DFT results

N occupying the oxygen site in amorphous 4:2:3 In-Ga-Zn oxide, site: O, original coordination: 3 In (2.07, 2.10, 2.17 Å), Fermi level: CBM, reference states: ½N₂ and ½O₂
functional: HSE06
remark: a learned potential made the glass; not checked against measurements, and a related check on crystals missed; one site in one model
defect formation energy, q = +1: 5.29 eV
defect formation energy, q = -1: 4.36 eV

Al(CH3CH(CH2)CH3)(EtCp) adsorbed on Al-terminated RuAl(100)
functional: rev-vdW-DF2
minimum adsorbate–surface Al–Ru distance: 2.51 Å
nearest-neighbour distance from adsorbate Al to surface Al: 2.53 Å
minimum adsorbate–surface C–Al distance: 2.12 Å
longest Al–C bond in the adsorbed species: 2.16 Å
largest C-C bond length inside the adsorbate: 1.60 Å

CH₂C + O → CHC + OH reaction with all species adsorbed on Ir(211)
functional: rev-vdW-DF2
remark: not checked against measurements
ΔEr (each adsorbed species calculated separately): -0.33 eV

gaseous BH2I, name: iodoborane
functional: ωB97X-D3(BJ)
center-to-ligand B-H separation: 1.187 Å
B–I separation: 2.098 Å
H-B-H bond angle: 124 deg
H-B-I bond angle: 118 deg

individual Ru atom on the (100) surface of W
functional: transition-state theory on RPBE with r2SCAN+rVV10's prefactor
remark: the same calculation in r2SCAN+rVV10 missed its lab check on barriers
hop frequency per pathway in the easiest direction at 25 °C: 3.6e-10 s⁻¹
hop frequency per pathway in the easiest direction at 100 °C: 8.9e-06 s⁻¹
hop frequency per pathway in the easiest direction at 250 °C: 0.89 s⁻¹
hop frequency per pathway in the easiest direction at 400 °C: 530 s⁻¹

alpha-quartz GeO₂ [No. 152], fluorine at the oxygen position, 0 charge state, S = 1/2, symmetry close to C1
functional: HSE06
remark: this charge is never the stable one
total spin population on the F atoms: 0.10 electrons
total spin population on the Ge atoms: 0.51 electrons
total spin population on the O atoms: 0.39 electrons

WF₃⁺ → F⁺ + WF₂ in the gas phase
functional: ωB97M-V//ωB97X-D3(BJ)
remark: not checked against measurements; includes a large, rough spin-orbit shift; a ground state's spin is unsure; spin-contaminated
energy of dissociation at 0 K: 14.16 eV

bare C54-phase TiSi₂(001), S atom (in SH; bonded to H, and to Si and Ti of the surface) of reacted H2S (split into SH (on Si and Ti) and H (on Si and Ti)), 0.64 nm⁻² coverage
functional: r2SCAN ΔSCF on r2SCAN+rVV10 geometries
remark: its lab check passed, but had no case like this; the thin slab distorts; the surface is metastable, as it has a lower form; other products may be lower
S 2p3/2 binding energy (referenced to the Fermi level, calibrated to one measured line): 162.53 eV

Rh(CH₂CHCH₂)(CO)₂ + O → Rh(CH₂CHCH₂)(CO) + CO₂ reaction with all species adsorbed on Rh(111)
functional: r2SCAN+rVV10//rev-vdW-DF2
remark: the same calculation in rev-vdW-DF2 missed its lab check; the path may rise further; only an estimate, as no saddle converged; the slab's lower magnetic state isn't used
activation energy relative to the separately adsorbed reactants: 1.83 eV

amorphous SiO2 with 1.4 free OH per nm², one impact of a neutral 25 eV Ar atom, incident along the normal, aimed at a point 0.1 Å from the highest Si atom, on a line that passes 1.28 Å from O at the top and 1.96 Å from H 0.1 Å above the top, slab at 0 K
functional: r2SCAN molecular dynamics
remark: one trajectory, not a mean; a learned potential made the glass
max. recoil energy (target H atoms): 0.45 eV

Cl⁻ formation from gaseous SiCl₃(SH) by electron-induced ion-pair dissociation, leaving SiCl₂(SH)⁺
functional: ωB97M-V//ωB97X-D3(BJ)
remark: not checked against measurements
0 K thermochemical limit for the reaction: 8.40 eV

the aqueous cleavage of the B-N bond of B(OH)2-NHBH2 (a cluster model of boron nitride) by HF with H3O⁺, 3 further explicit waters, etchant at 1 mol/L, its parts already together, associative path
functional: DLPNO-CCSD(T)/CBS//B3LYP-D4 plus ωB97M-V/SMD solvation
remark: this method missed its lab check
free energy of the fourth transition state (B–N bond breaking with hydrogen transfer) with respect to the isolated reactants at 25 °C: 34.2 kJ/mol
G(product complex) − G(separated reactants) at 25 °C: -9.7 kJ/mol

reaction Mo(C6H6)2* → Mo(cyclo[CCHCHCHCHCH])(C6H6)* + H* on Si-terminated tetragonal MoSi2(112)
functional: optB88-vdW//rev-vdW-DF2
remark: this method puts whole depositions too far uphill
ΔEr (each adsorbed species calculated separately): -2.04 eV

beta-Si₃N₄ [No. 176], interstitial silver, net charge -1 e
functional: r²SCAN
remark: such values missed their lab check
N 1s XPS binding energy shift from the pristine host (initial-state approximation, one atom 2.5 Å away from the defect center): -0.14 eV
N 1s XPS binding energy shift from the pristine host (initial-state approximation, one atom 2.6 Å away from the defect center): -0.34 eV
N 1s XPS binding energy shift from the pristine host (initial-state approximation, one atom 2.7 Å away from the defect center): -0.66 eV
initial-state N 1s core-level binding energy shift relative to the pristine crystal, averaged over 2 atoms at 2.9 Å from the defect center (lower value of 2 inequivalent site types at that distance): -0.37 eV
initial-state N 1s core-level binding energy shift relative to the pristine crystal, averaged over 2 atoms at 2.9 Å from the defect center (higher value of 2 inequivalent site types at that distance): -0.28 eV
initial-state N 1s BE shift vs. the perfect crystal (avg. of 2 atoms, 3.0 Å from defect center): -0.66 eV

the gas-phase dissociative ionization e⁻ + HOCH2CH2OH → HOCH2CH2O⁺ (rearranged) + H + 2 e⁻, parent molecule: ethylene glycol
functional: CCSD(T)//ωB97X-D3(BJ)
0 K thermochemical limit for the reaction: 10.98 eV

wurtzite AlN with Sc on 8.33% of the cation sites, (0001) film at -1% biaxial strain, one quasi-random Al44Sc4N48 cell
functional: r2SCAN+rVV10
remark: this method missed its lab check
kt^2: 7.0 %

layered hexagonal phase of Ga₀.₇₅Sc₀.₂₅N with a boron cation fraction of 2.08%, constrained to stay flat, zero external stress, random alloy modelled by one Ga₃₅Sc₁₂BN₄₈ SQS
functional: r2SCAN+rVV10
cell volume per cation: 22.98 Å^3
ratio of the c to the a lattice parameter: 1.361

phosphosilicate glass (PSG) with P:Si = 1:8 (Si₃₂P₄O₇₄ model), reaction P=O + H2O → P(OH)-OH of one molecule with one P=O bond, at one 1.45 Å bond picked for a low transition state and for a low product, with the attacked P bonded to 4 O, and the double bond's O to 1 P, at the transition state
functional: r2SCAN+rVV10
remark: the glass is a bond-switching model
net Bader charge of the phosphorus atom under attack: 3.72 e
net Bader charge on the double-bond oxygen: -1.40 e
Bader effective charge of the O atom originating from the molecule: -1.32 e
QTAIM charge of the transferred H atom: 0.64 e

MoOF₄ + Al → MoOF₃ + AlF reaction with all species adsorbed on Mo(110)
functional: harmonic transition-state theory on r2SCAN+rVV10//rev-vdW-DF2
remark: the same calculation in rev-vdW-DF2 missed its lab check on barriers
log10 of the forward rate coefficient in s⁻¹ per surface site at 200 °C, for unit coverages of the reactants: 10.1
log10 of the forward rate coefficient in s⁻¹ per surface site at 300 °C, for unit coverages of the reactants: 10.6
log10 of the forward rate coefficient in s⁻¹ per surface site at 400 °C, for unit coverages of the reactants: 11.0
log₁₀(k_−1/s⁻¹), reverse step, per site with θ = 1 for each reacting adsorbate, T = 300 °C: -1.0

La on Hf's site in a stack of monoclinic HfO2(010) between W(110) electrodes with 5.6 more O per nm², 10.6 Å from the electrode's outer plane at interface 2, in the monoclinic HfO2, at a site bonded to 7 O, 9.4×10¹³ per cm²
functional: r²SCAN
remark: one site in one model
formal charge state of the defect at the electrode's EF: -1 e
Bader electrons gained by the electrode from the defect: -0.43
Bader charge of the La atom: 2.14 e
length of the shortest bond formed by the La atom, with O: 2.24 Å

gaseous GeMeBr3, name: tribromo(methyl)germane
functional: binary-encounter-Bethe (BEB) theory on Hartree-Fock orbitals with an ωB97M-V threshold
remark: not checked against measurements
maximum total electron ionization cross section σ_max: 17.1 Å²
electron energy E_max at peak ionization cross section: 64 eV

gas-phase protolysis Ni(acac)2 + CH3OH → Ni(CH3O)(acac) + Hacac, Hacac: acetylacetone (enol), acac: acetylacetonate
functional: collision-limit rate theory on r2SCAN-D4//ωB97X-D3(BJ)
remark: the same calculation in ωB97M-V missed its lab check on rates; no saddle was found, and the real rate may be far lower; a ground state's spin is unsure
common logarithm of an upper bound on the second-order rate coefficient in cm³ molecule⁻¹ s⁻¹ at 100 °C in the infinite-pressure limit: -21.3
common logarithm of an upper bound on the second-order rate coefficient in cm³ molecule⁻¹ s⁻¹ at 200 °C in the infinite-pressure limit: -18.5
common logarithm of an upper bound on the second-order rate coefficient in cm³ molecule⁻¹ s⁻¹ at 300 °C in the infinite-pressure limit: -16.6
common logarithm of an upper bound on the second-order rate coefficient in cm³ molecule⁻¹ s⁻¹ at 400 °C in the infinite-pressure limit: -15.3

Co [No. 194], unsupported (0001) film with a thickness of 0.99 nm, made, 5 monolayers
functional: PBEsol
optimized spacing between layers 1 and 2, counted from the top surface: 1.926 Å
optimized spacing between layers 2 and 3, counted from the top surface: 1.994 Å
optimized spacing between layers 3 and 4, counted from the top surface: 1.994 Å

O substituting for Te in free-standing monolayer 2H-WTe₂
functional: HSE06
remark: not checked against measurements
formation energy for charge state q = 0, with μ_Te from solid Te and the other species referenced to O₂ gas: -1.67 eV